Computed values

| Compound | Space group | Theory | Result | lab value |
|---|---|---|---|---|
| Mg2Pd3As | R-3m | DFT (r2SCAN) | density 7.362 g/cm³; mean distance to the nearest neighbour 2.612 Å; lattice constant a 5.473 Å; lattice constant c 11.55 Å; mean distance from the Pd site to its 12 nearest neighbours 2.839 Å | - |
| Na2LaAgI6 | No. 164 | DFT (r2SCAN) | density 3.008 g/cm³; mean distance to the nearest neighbour 3.039 Å; lattice constant a 9.381 Å; lattice constant c 7.635 Å; mean distance from the Na site to its 12 nearest neighbours 5.009 Å | - |
| Y2ScRh3 | P4/mmm | DFT (r2SCAN) | density 7.835 g/cm³; mean distance to the nearest neighbour 2.871 Å; lattice constant a 3.311 Å; lattice constant c 10.28 Å; mean distance from the Rh site to its first shell of neighbours 3.042 Å | - |
| L12 ZrPt3 | - | DFT (r2SCAN) | density 17.26 g/cm³; mean distance to the nearest neighbour 2.844 Å; lattice constant a 4.022 Å; mean distance from the Zr site to its 12 nearest neighbours 2.844 Å | a = 3.99 Å |
| Mg4SSeTe2 | No. 156 | DFT (r2SCAN) | density 3.332 g/cm³; mean distance to the nearest neighbour 2.605 Å; lattice constant a 4.350 Å; lattice constant c 14.10 Å; mean distance from the Mg site to its 4 nearest neighbours 2.663 Å | - |
| MgHgPb2As3P | No. 1 | DFT (r2SCAN) | density 6.431 g/cm³; mean distance to the nearest neighbour 2.597 Å; lattice constant a 6.111 Å; lattice constant b 6.170 Å; lattice constant c 7.496 Å; mean distance from the Pb site to its 4 nearest neighbours 2.699 Å | - |
| Cu3SbTeS3 | No. 160 | DFT (r2SCAN) | density 5.215 g/cm³; mean distance to the nearest neighbour 2.353 Å; lattice constant a 7.805 Å; lattice constant c 9.709 Å; mean distance from S to its 4 nearest neighbours 2.351 Å; mean distance from Te to its 4 nearest neighbours 2.601 Å | - |
| Ir3Ni3Ge2Si | P-62m | DFT (r2SCAN) | density 13.41 g/cm³; mean distance to the nearest neighbour 2.339 Å; lattice constant a 5.987 Å; lattice constant c 3.695 Å; mean distance from the Ir site to its 11 nearest neighbours 2.689 Å | - |